Computed values

Q: What does r2SCAN give for an O vacancy with added H and OH near the interface of SiO2 on the polar faces of 4H-SiC (0.7 Å from interface 2 on the amorphous SiO2 side, C-face (000-1) 4H-SiC/SiO2 interface) (remark: one site in one model; its depth differs with its charge; this method missed its lab check)?
A: The O-H bond length, charge state 0 is 0.966 Å, the harmonic O-H stretch wavenumber, charge state 0 is 3714 cm^-1, the anharmonic O–H stretch-mode frequency at charge state 0 is 3507 cm^-1, the harmonic O–D stretching frequency, charge state 0 is 2704 cm^-1 and the anharmonic O-D stretching frequency, charge state 0 is 2594 cm^-1.

Task: estimate the r2SCAN result for a Ga dangling bond (backed by two As and one O) with added OH near the interface of Al2O3 on Ga-terminated GaAs(001) (0.7 Å into the GaAs from interface 1, its upper cation-terminated (001) face against Al2O3) (remark: one site in one model; the passivant also bonds to other atoms; its depth differs with its charge; this method missed its lab check).
Answer: O-H bond length, charge state 0 0.971 Å, harmonic O-H stretch wavenumber, charge state 0 3612 cm^-1, anharmonic O–H stretch-mode frequency at charge state 0 3390 cm^-1, harmonic O–D stretching frequency, charge state 0 2630 cm^-1 and anharmonic O-D stretching frequency, charge state 0 2512 cm^-1

Task: estimate the r2SCAN result for an As dangling bond (backed by two Ga and one In) with added OH near the interface of Al2O3 on In0.5Ga0.5As(110) (0.6 Å into the In0.5Ga0.5As from interface 1, the upper (110) face of In0.5Ga0.5As against Al2O3) (remark: one site in one model; the passivant doesn't stay bonded at the defect; the defect moves or rebonds away from this site; its depth differs with its charge; this method missed its lab check).
Answer: O-H bond length, charge state -2 0.970 Å, harmonic O-H stretch wavenumber, charge state -2 3645 cm^-1, anharmonic O–H stretch-mode frequency at charge state -2 3445 cm^-1, harmonic O–D stretching frequency, charge state -2 2653 cm^-1 and anharmonic O-D stretching frequency, charge state -2 2547 cm^-1